Computed values

## Ru2MnGe in Fm-3m
DFT (r2SCAN) results
G: 127 GPa
Young's modulus E: 324 GPa
Poisson ratio: 0.27
mass per unit volume: 10.3 g/cm3
bulk modulus of elasticity: 237 GPa
universal anisotropy index A^U: 0.10

## Pt2GaSb in P-6m2
DFT (r2SCAN) results
G: 46.1 GPa
Young's modulus E: 126 GPa
Poisson ratio: 0.36
mass per unit volume: 12.8 g/cm3
bulk modulus of elasticity: 150 GPa
universal anisotropy index A^U: 1.5